First-principles data

Formula & Space group & Method & ħω_p (intraband, unscreened) [eV] & Smallest principal Drude plasma energy ħω_p [eV] & Energy of the lowest plasmon mode [eV] & −ε′/ε″ (633 nm) & Total solar absorptance of an opaque surface [%] & VLT (10 nm film) [%] \\
\hline
Zr2RuZn3 & R-3m & r²SCAN & 4.13 & 4.03 & 15.84 & 0.06 & 39 & 22 \\